Calculated properties

crystal & case & method & work function [eV] \\
\hline
WTaS4 & isolated sheet & DFT-PBEsol & 5.88 \\